Relaxed structures from a DFT study of CHCCHCC adsorbed on Al-terminated NiAl(100)

They can include metastable forms and reference structures, such as a clean host or a free molecule. Learned potentials proposed many of the starting structures, and made any amorphous part.

A slab (Al48C5H2Ni36), relaxed in rev-vdW-DF2 with the first 48 atoms held:
91
Lattice="10.3862 0 0 -3.9947 9.5872 0 0 0 25" pbc="T T F"
Al 1.997 0.4 6
Al 5.992 1.198 6
Al -0.399 1.997 6
Al 3.595 2.796 6
Al 7.59 3.595 6
Al 1.198 4.394 6
Al 5.193 5.193 6
Al -1.198 5.992 6
Al 2.796 6.791 6
Al 6.791 7.59 6
Al 0.399 8.389 6
Al 4.394 9.188 6
Ni 0 0 7.44
Ni 3.995 0.799 7.44
Ni 7.989 1.598 7.44
Ni 1.598 2.397 7.44
Ni 5.593 3.196 7.44
Ni -0.799 3.995 7.44
Ni 3.196 4.794 7.44
Ni 7.19 5.593 7.44
Ni 0.799 6.392 7.44
Ni 4.794 7.19 7.44
Ni -1.598 7.989 7.44
Ni 2.397 8.788 7.44
Al 1.997 0.4 8.881
Al 5.992 1.198 8.881
Al -0.399 1.997 8.881
Al 3.595 2.796 8.881
Al 7.59 3.595 8.881
Al 1.198 4.394 8.881
Al 5.193 5.193 8.881
Al -1.198 5.992 8.881
Al 2.796 6.791 8.881
Al 6.791 7.59 8.881
Al 0.399 8.389 8.881
Al 4.394 9.188 8.881
Ni 0 0 10.321
Ni 3.995 0.799 10.321
Ni 7.989 1.598 10.321
Ni 1.598 2.397 10.321
Ni 5.593 3.196 10.321
Ni -0.799 3.995 10.321
Ni 3.196 4.794 10.321
Ni 7.19 5.593 10.321
Ni 0.799 6.392 10.321
Ni 4.794 7.19 10.321
Ni -1.598 7.989 10.321
Ni 2.397 8.788 10.321
Al 3.567 2.791 11.747
Al 5.187 5.221 11.748
Al 2.018 0.438 11.777
Al 6.016 1.137 11.762
Al -0.367 2.011 11.8
Al 7.656 3.597 11.762
Al 1.149 4.388 11.783
Al -1.22 5.979 11.784
Al 2.783 6.838 11.784
Al 6.763 7.556 11.778
Al 0.403 8.413 11.784
Al 4.394 9.152 11.8
Ni 5.639 3.165 12.954
Ni 3.139 4.831 13.101
Ni 8.022 1.576 13.18
Ni 0.77 6.411 13.186
Ni -1.646 8.021 13.168
Ni -3.944 9.553 13.19
Ni 4.071 0.846 13.298
Ni 7.175 5.503 13.3
Ni 1.614 2.502 13.408
Ni -0.811 3.984 13.442
Ni 4.703 7.133 13.411
Ni 2.401 8.803 13.442
Al 3.705 2.881 14.542
Al 5.155 5.056 14.546
Al 2.033 0.424 14.595
Al -1.232 6.064 14.624
Al 6.782 7.547 14.595
Al 0.32 8.391 14.623
Al 6.046 1.291 14.687
Al -0.403 1.918 14.651
Al 7.525 3.508 14.689
Al 1.191 4.488 14.732
Al 2.706 6.761 14.735
Al 4.466 9.22 14.651
C 6.211 2.783 16.156
C 5.005 3.591 16.15
C 2.306 5.385 16.198
C 3.155 4.811 16.95
H 6.606 2.513 17.152
C 4.267 4.062 17.271
H 4.559 3.848 18.307

A slab (Al48C5H2Ni36), relaxed in rev-vdW-DF2 with the first 48 atoms held:
91
Lattice="10.3862 0 0 -3.9947 9.5872 0 0 0 25" pbc="T T F"
Al 1.997 0.4 6
Al 5.992 1.198 6
Al -0.399 1.997 6
Al 3.595 2.796 6
Al 7.59 3.595 6
Al 1.198 4.394 6
Al 5.193 5.193 6
Al -1.198 5.992 6
Al 2.796 6.791 6
Al 6.791 7.59 6
Al 0.399 8.389 6
Al 4.394 9.188 6
Ni 0 0 7.44
Ni 3.995 0.799 7.44
Ni 7.989 1.598 7.44
Ni 1.598 2.397 7.44
Ni 5.593 3.196 7.44
Ni -0.799 3.995 7.44
Ni 3.196 4.794 7.44
Ni 7.19 5.593 7.44
Ni 0.799 6.392 7.44
Ni 4.794 7.19 7.44
Ni -1.598 7.989 7.44
Ni 2.397 8.788 7.44
Al 1.997 0.4 8.881
Al 5.992 1.198 8.881
Al -0.399 1.997 8.881
Al 3.595 2.796 8.881
Al 7.59 3.595 8.881
Al 1.198 4.394 8.881
Al 5.193 5.193 8.881
Al -1.198 5.992 8.881
Al 2.796 6.791 8.881
Al 6.791 7.59 8.881
Al 0.399 8.389 8.881
Al 4.394 9.188 8.881
Ni 0 0 10.321
Ni 3.995 0.799 10.321
Ni 7.989 1.598 10.321
Ni 1.598 2.397 10.321
Ni 5.593 3.196 10.321
Ni -0.799 3.995 10.321
Ni 3.196 4.794 10.321
Ni 7.19 5.593 10.321
Ni 0.799 6.392 10.321
Ni 4.794 7.19 10.321
Ni -1.598 7.989 10.321
Ni 2.397 8.788 10.321
Al 5.22 5.144 11.736
Al 2.74 6.796 11.737
Al 6.83 7.584 11.741
Al 4.373 9.222 11.74
Al 2.035 0.385 11.76
Al 5.994 1.198 11.825
Al -0.427 2.026 11.76
Al 3.615 2.783 11.766
Al 7.6 3.586 11.823
Al 1.178 4.407 11.767
Al -1.199 5.995 11.825
Al 0.386 8.394 11.824
Ni 4.771 7.156 12.95
Ni 0.02 0.03 13.08
Ni 1.581 2.37 13.134
Ni 3.216 4.824 13.112
Ni 3.95 0.847 13.347
Ni -0.737 3.973 13.347
Ni 7.11 5.609 13.292
Ni 2.442 8.72 13.292
Ni 8.054 1.582 13.414
Ni 5.573 3.208 13.351
Ni 0.819 6.378 13.354
Ni -1.641 8.043 13.417
Al 6.655 7.624 14.546
Al 4.476 9.079 14.54
Al 6.002 1.16 14.638
Al 3.525 2.877 14.614
Al 1.3 4.36 14.615
Al -1.238 5.986 14.638
Al 1.946 0.467 14.705
Al -0.319 1.976 14.702
Al 7.593 3.631 14.653
Al 5.109 5.259 14.668
Al 2.894 6.739 14.668
Al 0.43 8.405 14.653
C 4.379 6.566 16.147
C 5.186 7.771 16.147
C 0.582 0.873 16.175
C 0.012 0.035 16.943
H 4.104 6.167 17.139
C 5.654 8.511 17.269
H 5.437 8.222 18.304

A slab (Al48C5H2Ni36), relaxed in rev-vdW-DF2 with the first 48 atoms held:
91
Lattice="10.3862 0 0 -3.9947 9.5872 0 0 0 25" pbc="T T F"
Al 1.997 0.4 6
Al 5.992 1.198 6
Al -0.399 1.997 6
Al 3.595 2.796 6
Al 7.59 3.595 6
Al 1.198 4.394 6
Al 5.193 5.193 6
Al -1.198 5.992 6
Al 2.796 6.791 6
Al 6.791 7.59 6
Al 0.399 8.389 6
Al 4.394 9.188 6
Ni 0 0 7.44
Ni 3.995 0.799 7.44
Ni 7.989 1.598 7.44
Ni 1.598 2.397 7.44
Ni 5.593 3.196 7.44
Ni -0.799 3.995 7.44
Ni 3.196 4.794 7.44
Ni 7.19 5.593 7.44
Ni 0.799 6.392 7.44
Ni 4.794 7.19 7.44
Ni -1.598 7.989 7.44
Ni 2.397 8.788 7.44
Al 1.997 0.4 8.881
Al 5.992 1.198 8.881
Al -0.399 1.997 8.881
Al 3.595 2.796 8.881
Al 7.59 3.595 8.881
Al 1.198 4.394 8.881
Al 5.193 5.193 8.881
Al -1.198 5.992 8.881
Al 2.796 6.791 8.881
Al 6.791 7.59 8.881
Al 0.399 8.389 8.881
Al 4.394 9.188 8.881
Ni 0 0 10.321
Ni 3.995 0.799 10.321
Ni 7.989 1.598 10.321
Ni 1.598 2.397 10.321
Ni 5.593 3.196 10.321
Ni -0.799 3.995 10.321
Ni 3.196 4.794 10.321
Ni 7.19 5.593 10.321
Ni 0.799 6.392 10.321
Ni 4.794 7.19 10.321
Ni -1.598 7.989 10.321
Ni 2.397 8.788 10.321
Al 2.771 6.786 11.743
Al 4.39 9.207 11.69
Al 2.017 0.389 11.791
Al 5.966 1.257 11.783
Al -0.37 1.977 11.77
Al 3.599 2.828 11.815
Al 7.578 3.612 11.781
Al 1.237 4.397 11.788
Al 5.199 5.136 11.786
Al -1.183 5.98 11.781
Al 6.82 7.571 11.754
Al 0.338 8.39 11.766
Ni 4.807 7.158 12.986
Ni 7.992 1.652 13.137
Ni 2.323 8.829 13.079
Ni -0.745 3.943 13.171
Ni 4.002 0.873 13.319
Ni 1.613 2.365 13.287
Ni 7.164 5.569 13.278
Ni 0.844 6.415 13.28
Ni -1.673 7.89 13.311
Ni 6.407 9.534 13.253
Ni 3.233 4.943 13.377
Ni 5.621 3.215 13.451
Al 4.364 9.155 14.341
Al 1.999 0.343 14.628
Al 1.201 4.406 14.613
Al -1.168 5.899 14.611
Al 0.348 8.383 14.577
Al 5.99 1.086 14.749
Al -0.332 1.965 14.711
Al 3.57 2.869 14.664
Al 7.652 3.613 14.731
Al 2.818 6.99 14.687
Al 6.706 7.552 14.728
Al 5.193 5.291 14.809
C 8.267 1.934 15.625
C 7.539 0.75 15.996
C 4.167 7.797 16.022
C 5.322 6.841 16.147
C 4.28 9.154 16.469
H 5.214 9.404 17.007
H 5.749 6.734 17.159

A slab (Al48C5H2Ni36), relaxed in rev-vdW-DF2 with the first 48 atoms held:
91
Lattice="10.3862 0 0 -3.9947 9.5872 0 0 0 25" pbc="T T F"
Al 1.997 0.4 6
Al 5.992 1.198 6
Al -0.399 1.997 6
Al 3.595 2.796 6
Al 7.59 3.595 6
Al 1.198 4.394 6
Al 5.193 5.193 6
Al -1.198 5.992 6
Al 2.796 6.791 6
Al 6.791 7.59 6
Al 0.399 8.389 6
Al 4.394 9.188 6
Ni 0 0 7.44
Ni 3.995 0.799 7.44
Ni 7.989 1.598 7.44
Ni 1.598 2.397 7.44
Ni 5.593 3.196 7.44
Ni -0.799 3.995 7.44
Ni 3.196 4.794 7.44
Ni 7.19 5.593 7.44
Ni 0.799 6.392 7.44
Ni 4.794 7.19 7.44
Ni -1.598 7.989 7.44
Ni 2.397 8.788 7.44
Al 1.997 0.4 8.881
Al 5.992 1.198 8.881
Al -0.399 1.997 8.881
Al 3.595 2.796 8.881
Al 7.59 3.595 8.881
Al 1.198 4.394 8.881
Al 5.193 5.193 8.881
Al -1.198 5.992 8.881
Al 2.796 6.791 8.881
Al 6.791 7.59 8.881
Al 0.399 8.389 8.881
Al 4.394 9.188 8.881
Ni 0 0 10.321
Ni 3.995 0.799 10.321
Ni 7.989 1.598 10.321
Ni 1.598 2.397 10.321
Ni 5.593 3.196 10.321
Ni -0.799 3.995 10.321
Ni 3.196 4.794 10.321
Ni 7.19 5.593 10.321
Ni 0.799 6.392 10.321
Ni 4.794 7.19 10.321
Ni -1.598 7.989 10.321
Ni 2.397 8.788 10.321
Al 7.562 3.589 11.748
Al -1.204 6.02 11.747
Al 1.998 0.364 11.8
Al 6.013 1.237 11.778
Al -0.375 1.936 11.762
Al 3.628 2.81 11.8
Al 1.264 4.396 11.762
Al 5.144 5.187 11.784
Al 2.775 6.778 11.784
Al 6.778 7.637 11.783
Al 0.372 8.355 11.778
Al 4.398 9.212 11.784
Ni -0.753 3.963 12.954
Ni 7.134 5.63 13.101
Ni 4.046 0.765 13.19
Ni 1.631 2.375 13.181
Ni 4.765 7.209 13.186
Ni 2.349 8.82 13.168
Ni 8.066 1.646 13.3
Ni 0.785 6.303 13.299
Ni 0.005 0.015 13.441
Ni 5.61 3.302 13.41
Ni 3.183 4.784 13.442
Ni -1.688 7.933 13.409
Al 7.701 3.682 14.546
Al -1.235 5.857 14.543
Al 6.028 1.223 14.595
Al 2.763 6.864 14.624
Al 0.39 8.346 14.595
Al 4.315 9.191 14.624
Al 2.069 0.432 14.651
Al -0.344 2.089 14.689
Al 3.592 2.717 14.651
Al 1.133 4.308 14.688
Al 5.185 5.288 14.734
Al 6.701 7.56 14.732
C -0.181 3.581 16.157
C -1.39 4.385 16.151
C 6.301 6.185 16.199
C 7.157 5.621 16.95
H 0.22 3.319 17.152
C 8.275 4.881 17.272
H -1.802 4.693 18.308

A slab (Al48C5H2Ni36), relaxed in rev-vdW-DF2 with the first 48 atoms held:
91
Lattice="10.3862 0 0 -3.9947 9.5872 0 0 0 25" pbc="T T F"
Al 1.997 0.4 6
Al 5.992 1.198 6
Al -0.399 1.997 6
Al 3.595 2.796 6
Al 7.59 3.595 6
Al 1.198 4.394 6
Al 5.193 5.193 6
Al -1.198 5.992 6
Al 2.796 6.791 6
Al 6.791 7.59 6
Al 0.399 8.389 6
Al 4.394 9.188 6
Ni 0 0 7.44
Ni 3.995 0.799 7.44
Ni 7.989 1.598 7.44
Ni 1.598 2.397 7.44
Ni 5.593 3.196 7.44
Ni -0.799 3.995 7.44
Ni 3.196 4.794 7.44
Ni 7.19 5.593 7.44
Ni 0.799 6.392 7.44
Ni 4.794 7.19 7.44
Ni -1.598 7.989 7.44
Ni 2.397 8.788 7.44
Al 1.997 0.4 8.881
Al 5.992 1.198 8.881
Al -0.399 1.997 8.881
Al 3.595 2.796 8.881
Al 7.59 3.595 8.881
Al 1.198 4.394 8.881
Al 5.193 5.193 8.881
Al -1.198 5.992 8.881
Al 2.796 6.791 8.881
Al 6.791 7.59 8.881
Al 0.399 8.389 8.881
Al 4.394 9.188 8.881
Ni 0 0 10.321
Ni 3.995 0.799 10.321
Ni 7.989 1.598 10.321
Ni 1.598 2.397 10.321
Ni 5.593 3.196 10.321
Ni -0.799 3.995 10.321
Ni 3.196 4.794 10.321
Ni 7.19 5.593 10.321
Ni 0.799 6.392 10.321
Ni 4.794 7.19 10.321
Ni -1.598 7.989 10.321
Ni 2.397 8.788 10.321
Al 5.971 1.214 11.741
Al -1.145 5.995 11.747
Al 6.782 7.584 11.742
Al 4.391 9.182 11.741
Al 1.962 0.407 11.771
Al -0.387 1.999 11.781
Al 3.586 2.833 11.79
Al 7.604 3.559 11.751
Al 1.226 4.421 11.803
Al 5.182 5.195 11.761
Al 2.796 6.76 11.786
Al 0.383 8.384 11.789
Ni 7.259 5.557 13.113
Ni 2.392 8.789 13.072
Ni 3.898 0.847 13.222
Ni 5.586 3.241 13.218
Ni -0.791 4.023 13.193
Ni 4.791 7.197 13.184
Ni -1.639 7.958 13.158
Ni 8.014 1.51 13.284
Ni 1.622 2.444 13.274
Ni 6.307 9.544 13.261
Ni 3.242 4.81 13.427
Ni 0.916 6.46 13.419
Al 6.007 1.217 14.487
Al 1.762 0.335 14.627
Al -0.431 2.048 14.622
Al 7.612 3.597 14.569
Al 5.334 5.234 14.631
Al -1.182 6.016 14.576
Al 6.807 7.495 14.598
Al 1.165 4.383 14.664
Al 4.375 9.112 14.707
Al 3.661 2.868 14.824
Al 2.928 6.816 14.809
Al 0.436 8.405 14.764
C 3.517 0.585 15.3
C 1.919 9.108 16.029
C 4.358 1.42 16.061
C 3.14 8.323 16.179
C 5.586 0.828 16.549
H 6.272 1.394 17.196
H 3.595 8.242 17.179
